Relaxed structures from a DFT study of Zn substituting for Si at the coincidence interface of Si-terminated CoSi2(111) with β-Si3N4(0001)

They can include metastable forms and reference structures, such as a clean host or a free molecule. Learned potentials proposed many of the starting structures, and made any amorphous part.

A periodic cell (Co20N32Si63Zn), relaxed in r2SCAN with the first 26 atoms held:
116
Lattice="7.5171 0 0 -3.7586 6.51 0 3.7586 -2.17 27.2728" pbc="T T T"
Si 3.755 2.171 0.519
Si 0.167 2.176 0.615
Si -1.964 5.275 0.615
Si 1.785 5.571 0.615
Si 9.728 -1.459 23.218
Si 5.142 -1.187 23.218
Si 7.67 2.648 23.218
N -0.004 4.341 23.22
N 2.367 0.247 23.263
N 6.115 1.931 23.263
N 2.783 4.335 23.263
N 8.937 -1.884 24.659
N 5.17 -0.29 24.659
N 8.434 2.176 24.659
Si 2.268 1.125 24.775
Si 5.404 1.406 24.775
N 3.755 2.171 24.774
Si 3.593 3.982 24.775
Si 9.295 -1.256 26.278
Si 5.535 -0.913 26.278
Si 7.711 2.172 26.278
Si 3.755 2.171 26.638
Co 7.246 -2.151 27.038
Co 9.51 0.845 27.038
Co 5.784 1.308 27.038
Co -0.004 4.341 27.212
Si 3.697 0.018 2.105
Si 5.64 3.205 2.107
Si 1.912 3.292 2.106
Si 7.509 0.003 2.198
Co 0.042 2.184 2.87
Co 3.752 2.172 2.87
Co -1.904 5.384 2.871
Co 1.839 5.466 2.869
Si -0.008 4.347 3.647
Si 3.723 4.344 3.649
Si 1.889 1.067 3.659
Si 5.645 1.115 3.652
Si -0.013 2.174 5.179
Si 3.741 2.173 5.18
Si -1.898 5.43 5.18
Si 1.858 5.432 5.175
Co 5.62 1.083 5.94
Co -0.017 4.345 5.942
Co 3.74 4.346 5.933
Co 1.861 1.096 5.952
Si 3.733 0.005 6.72
Si 7.5 0.005 6.715
Si 1.864 3.273 6.715
Si 5.621 3.254 6.697
Si 1.841 1.131 8.245
Si 5.593 1.071 8.229
Si -0.029 4.348 8.245
Si 3.76 4.36 8.221
Co 3.678 0.001 9.034
Co 7.498 0.012 9.023
Co 5.627 3.227 8.963
Co 1.883 3.334 9.03
Si 3.737 2.179 9.731
Si 0.036 2.171 9.793
Si -1.943 5.378 9.805
Si 1.846 5.516 9.789
Si 3.55 -0.016 11.284
Zn 5.692 3.022 11.305
Si 1.93 3.494 11.263
Si 7.495 0.012 11.378
Co 3.563 2.143 12.037
Co 5.496 -0.82 12.141
Co 0.388 2.127 12.173
Co 5.458 5.224 12.172
Si -0.025 4.331 12.537
Si 5.766 1.256 12.911
Si 3.538 4.38 12.905
Si 1.938 0.797 12.96
Si 5.234 -1.125 14.405
Si 0.188 2.52 14.413
N 0.008 4.324 14.415
Si 5.876 5.068 14.424
N 6.111 1.883 14.528
N 2.833 4.338 14.526
N 2.372 0.252 14.563
N 5.148 -0.248 15.921
N 0.983 2.162 15.931
N 5.155 4.563 15.932
Si 2.383 1.175 15.985
Si 5.312 1.456 15.965
N 3.764 2.164 15.959
Si 3.597 3.856 15.966
Si 5.138 -1.16 17.387
N 2.36 0.217 17.423
N 6.146 1.921 17.41
Si 0.192 2.632 17.392
N 0.002 4.333 17.376
N 2.776 4.35 17.41
Si 5.951 5.018 17.395
N 5.156 -0.223 18.851
Si 2.385 1.14 18.881
Si 5.333 1.488 18.873
N 0.992 2.15 18.856
N 3.758 2.166 18.878
Si 3.557 3.868 18.874
N 5.128 4.569 18.856
Si 9.7 -1.495 20.316
Si 5.131 -1.148 20.312
N 2.36 0.216 20.34
N 6.145 1.933 20.334
Si 7.715 2.636 20.314
N -0.002 4.338 20.307
N 2.766 4.352 20.334
N 5.16 -0.228 21.775
Si 2.376 1.157 21.799
Si 5.323 1.481 21.796
N 0.978 2.154 21.777
N 3.756 2.169 21.808
Si 3.568 3.87 21.797
N 5.13 4.582 21.778

A periodic cell (Co20N32Si63Zn), relaxed in r2SCAN with the first 26 atoms held:
116
Lattice="7.5171 0 0 -3.7586 6.51 0 3.7586 -2.17 27.2728" pbc="T T T"
Si 3.755 2.171 0.519
Si 0.167 2.176 0.615
Si -1.964 5.275 0.615
Si 1.785 5.571 0.615
Si 9.728 -1.459 23.218
Si 5.142 -1.187 23.218
Si 7.67 2.648 23.218
N -0.004 4.341 23.22
N 2.367 0.247 23.263
N 6.115 1.931 23.263
N 2.783 4.335 23.263
N 8.937 -1.884 24.659
N 5.17 -0.29 24.659
N 8.434 2.176 24.659
Si 2.268 1.125 24.775
Si 5.404 1.406 24.775
N 3.755 2.171 24.774
Si 3.593 3.982 24.775
Si 9.295 -1.256 26.278
Si 5.535 -0.913 26.278
Si 7.711 2.172 26.278
Si 3.755 2.171 26.638
Co 7.246 -2.151 27.038
Co 9.51 0.845 27.038
Co 5.784 1.308 27.038
Co -0.004 4.341 27.212
Si 3.717 0.009 2.107
Si 5.661 3.198 2.107
Si 1.933 3.283 2.104
Si 7.533 -0.009 2.2
Co 0.067 2.172 2.866
Co 3.775 2.162 2.87
Co -1.879 5.373 2.874
Co 1.864 5.456 2.869
Si 5.672 1.105 3.649
Si 0.021 4.333 3.65
Si 1.916 1.056 3.656
Si 3.751 4.331 3.655
Si 0.034 2.155 5.172
Si 3.786 2.157 5.179
Si -1.851 5.404 5.181
Si 1.908 5.411 5.178
Co 1.905 1.074 5.946
Co 5.672 1.071 5.932
Co 0.033 4.318 5.947
Co 3.791 4.324 5.947
Si 3.788 -0.016 6.688
Si 7.547 -0.015 6.711
Si 1.917 3.245 6.729
Si 5.673 3.231 6.715
Si 5.667 1.037 8.218
Si 1.909 1.093 8.239
Si 0.055 4.306 8.249
Si 3.825 4.32 8.232
Co 3.772 -0.029 8.979
Co 7.557 -0.01 9.02
Co 5.716 3.184 9.031
Co 1.964 3.281 9.056
Si 3.814 2.13 9.71
Si -1.855 5.381 9.709
Si 0.115 2.142 9.823
Si 1.914 5.462 9.798
Si 3.593 -0.05 11.222
Si 5.779 3.097 11.298
Si 2.043 3.396 11.328
Si 7.533 0.021 11.381
Co 3.837 2.034 11.966
Co 5.568 5.243 11.989
Co 5.49 -0.776 12.139
Co 0.298 2.174 12.155
Si 0.03 4.347 12.535
Si 1.969 0.888 12.861
Si 5.857 1.253 12.936
Zn 3.699 4.34 12.996
Si 5.191 -1.122 14.444
Si 0.152 2.571 14.422
N -0.082 4.367 14.391
Si 5.787 5.103 14.39
N 2.296 0.295 14.492
N 6.079 1.905 14.542
N 2.66 4.261 14.601
N 5.09 -0.223 15.94
N 0.934 2.168 15.927
N 5.086 4.599 15.919
Si 2.339 1.188 15.95
Si 5.265 1.477 15.979
N 3.722 2.176 15.968
Si 3.522 3.872 15.975
Si 5.099 -1.149 17.398
N 2.323 0.231 17.398
N 6.11 1.937 17.418
Si 0.157 2.643 17.392
N -0.039 4.344 17.366
N 2.736 4.363 17.442
Si 5.907 5.031 17.378
N 5.123 -0.213 18.862
Si 2.36 1.148 18.864
Si 5.305 1.498 18.88
N 0.965 2.156 18.851
N 3.732 2.175 18.885
Si 3.533 3.878 18.883
N 5.105 4.578 18.854
Si 9.686 -1.49 20.308
Si 5.115 -1.143 20.318
N 2.344 0.222 20.33
N 6.128 1.939 20.337
Si 7.7 2.639 20.312
N -0.016 4.341 20.308
N 2.751 4.36 20.347
N 5.148 -0.225 21.782
Si 2.369 1.158 21.792
Si 5.314 1.484 21.798
N 0.969 2.153 21.775
N 3.748 2.172 21.813
Si 3.564 3.873 21.797
N 5.126 4.585 21.779

A periodic cell (Co20N32Si63Zn), relaxed in r2SCAN with the first 26 atoms held:
116
Lattice="7.5171 0 0 -3.7586 6.51 0 3.7586 -2.17 27.2728" pbc="T T T"
Si 3.755 2.171 0.519
Si 0.167 2.176 0.615
Si -1.964 5.275 0.615
Si 1.785 5.571 0.615
Si 9.728 -1.459 23.218
Si 5.142 -1.187 23.218
Si 7.67 2.648 23.218
N -0.004 4.341 23.22
N 2.367 0.247 23.263
N 6.115 1.931 23.263
N 2.783 4.335 23.263
N 8.937 -1.884 24.659
N 5.17 -0.29 24.659
N 8.434 2.176 24.659
Si 2.268 1.125 24.775
Si 5.404 1.406 24.775
N 3.755 2.171 24.774
Si 3.593 3.982 24.775
Si 9.295 -1.256 26.278
Si 5.535 -0.913 26.278
Si 7.711 2.172 26.278
Si 3.755 2.171 26.638
Co 7.246 -2.151 27.038
Co 9.51 0.845 27.038
Co 5.784 1.308 27.038
Co -0.004 4.341 27.212
Si 3.703 0.014 2.107
Si 5.645 3.203 2.108
Si 1.916 3.289 2.108
Si 7.514 -0.001 2.201
Co 0.046 2.181 2.872
Co 3.758 2.169 2.869
Co -1.898 5.379 2.873
Co 1.846 5.462 2.873
Si 1.896 1.064 3.656
Si 5.652 1.112 3.657
Si 0 4.342 3.658
Si 3.731 4.338 3.657
Si -0.001 2.171 5.182
Si 3.755 2.168 5.178
Si -1.881 5.419 5.183
Si 1.873 5.424 5.184
Co 1.876 1.088 5.945
Co 5.631 1.081 5.945
Co 3.758 4.336 5.947
Co -0.004 4.338 5.96
Si 3.746 0 6.727
Si 7.514 -0.001 6.7
Si 5.636 3.244 6.726
Si 1.88 3.26 6.726
Si 1.86 1.112 8.234
Si 5.61 1.056 8.235
Si 3.787 4.334 8.236
Si -0.005 4.335 8.261
Co 3.695 -0.004 9.044
Co 7.512 0.001 8.991
Co 5.663 3.204 9.042
Co 1.906 3.304 9.041
Si 3.756 2.169 9.736
Si 0.057 2.152 9.796
Si -1.931 5.384 9.797
Si 1.867 5.484 9.796
Si 3.559 -0.022 11.3
Si 7.507 -0.003 11.331
Si 5.737 3.095 11.301
Si 1.952 3.418 11.299
Co 3.754 2.162 12.007
Co 5.57 -0.756 12.131
Co 0.309 2.053 12.131
Co 5.37 5.205 12.133
Zn -0.008 4.337 12.411
Si 1.945 0.831 12.932
Si 5.813 1.27 12.933
Si 3.496 4.398 12.93
Si 5.187 -1.139 14.414
Si 0.17 2.576 14.415
Si 5.896 5.064 14.414
N 2.378 0.265 14.53
N 6.086 1.928 14.531
N -0.008 4.337 14.509
N 2.79 4.308 14.529
N 5.157 -0.236 15.923
N 0.968 2.153 15.923
N 5.13 4.587 15.923
Si 2.371 1.175 15.968
Si 5.302 1.468 15.969
N 3.752 2.168 15.965
Si 3.582 3.86 15.968
Si 5.128 -1.153 17.388
N 2.358 0.22 17.412
N 6.137 1.935 17.412
Si 0.188 2.637 17.387
N -0.006 4.338 17.393
N 2.763 4.35 17.413
Si 5.94 5.021 17.388
N 5.153 -0.217 18.853
Si 2.381 1.142 18.872
Si 5.329 1.495 18.873
N 0.987 2.15 18.853
N 3.753 2.169 18.881
Si 3.549 3.871 18.873
N 5.119 4.574 18.854
Si 9.696 -1.494 20.311
Si 5.127 -1.145 20.312
N 2.359 0.218 20.336
N 6.142 1.938 20.335
Si 7.714 2.638 20.311
N -0.005 4.34 20.31
N 2.76 4.354 20.336
N 5.158 -0.227 21.778
Si 2.375 1.157 21.794
Si 5.321 1.483 21.795
N 0.976 2.154 21.777
N 3.754 2.17 21.811
Si 3.567 3.871 21.795
N 5.129 4.584 21.778

A periodic cell (Co20N32Si63Zn), relaxed in r2SCAN with the first 26 atoms held:
116
Lattice="7.5171 0 0 -3.7586 6.51 0 3.7586 -2.17 27.2728" pbc="T T T"
Si 3.755 2.171 0.519
Si 0.167 2.176 0.615
Si -1.964 5.275 0.615
Si 1.785 5.571 0.615
Si 9.728 -1.459 23.218
Si 5.142 -1.187 23.218
Si 7.67 2.648 23.218
N -0.004 4.341 23.22
N 2.367 0.247 23.263
N 6.115 1.931 23.263
N 2.783 4.335 23.263
N 8.937 -1.884 24.659
N 5.17 -0.29 24.659
N 8.434 2.176 24.659
Si 2.268 1.125 24.775
Si 5.404 1.406 24.775
N 3.755 2.171 24.774
Si 3.593 3.982 24.775
Si 9.295 -1.256 26.278
Si 5.535 -0.913 26.278
Si 7.711 2.172 26.278
Si 3.755 2.171 26.638
Co 7.246 -2.151 27.038
Co 9.51 0.845 27.038
Co 5.784 1.308 27.038
Co -0.004 4.341 27.212
Si 3.704 0.015 2.106
Si 5.646 3.205 2.107
Si 1.916 3.289 2.106
Si 7.515 0.001 2.201
Co 0.047 2.183 2.871
Co 3.759 2.17 2.866
Co -1.896 5.379 2.872
Co 1.846 5.462 2.872
Si 1.897 1.064 3.654
Si 5.652 1.113 3.655
Si 0 4.343 3.656
Si 3.731 4.339 3.654
Si 0 2.173 5.179
Si 3.756 2.17 5.171
Si -1.881 5.42 5.179
Si 1.872 5.425 5.179
Co 1.876 1.088 5.941
Co 5.633 1.082 5.942
Co 3.758 4.339 5.943
Co -0.003 4.34 5.963
Si 3.747 0.004 6.717
Si 7.514 0 6.695
Si 5.634 3.245 6.715
Si 1.883 3.259 6.714
Si 1.863 1.112 8.23
Si 5.609 1.06 8.231
Si 3.782 4.333 8.231
Si -0.006 4.336 8.263
Co 3.7 -0.005 9.034
Co 7.512 0.002 8.96
Co 5.66 3.21 9.028
Co 1.901 3.3 9.028
Si 3.756 2.171 9.7
Si 0.051 2.16 9.785
Si -1.922 5.384 9.787
Si 1.863 5.475 9.785
Si 3.558 -0.018 11.296
Si 5.727 3.093 11.294
Si 1.953 3.414 11.293
Zn 7.502 -0.006 11.383
Co 3.75 2.161 11.961
Co 5.464 -0.868 12.157
Co 0.263 2.193 12.156
Co 5.511 5.169 12.159
Si -0.012 4.335 12.561
Si 1.963 0.916 12.908
Si 5.723 1.244 12.908
Si 3.557 4.332 12.907
Si 5.232 -1.131 14.416
Si 0.151 2.528 14.416
N -0.011 4.336 14.428
Si 5.861 5.101 14.416
N 2.34 0.288 14.525
N 6.081 1.884 14.525
N 2.826 4.326 14.525
N 5.142 -0.248 15.925
N 0.962 2.168 15.925
N 5.144 4.581 15.926
Si 2.363 1.184 15.967
Si 5.294 1.457 15.968
N 3.75 2.167 15.967
Si 3.591 3.859 15.968
Si 5.13 -1.159 17.392
N 2.349 0.225 17.41
N 6.133 1.925 17.41
Si 0.18 2.636 17.39
N -0.008 4.338 17.379
N 2.769 4.352 17.411
Si 5.942 5.026 17.391
N 5.149 -0.221 18.853
Si 2.378 1.144 18.873
Si 5.326 1.491 18.874
N 0.984 2.153 18.852
N 3.752 2.168 18.881
Si 3.551 3.871 18.874
N 5.122 4.574 18.853
Si 9.696 -1.493 20.313
Si 5.127 -1.146 20.314
N 2.356 0.219 20.335
N 6.14 1.935 20.334
Si 7.711 2.637 20.313
N -0.006 4.339 20.308
N 2.762 4.354 20.335
N 5.157 -0.227 21.776
Si 2.374 1.157 21.796
Si 5.321 1.482 21.797
N 0.976 2.154 21.776
N 3.754 2.17 21.809
Si 3.566 3.871 21.797
N 5.129 4.584 21.777
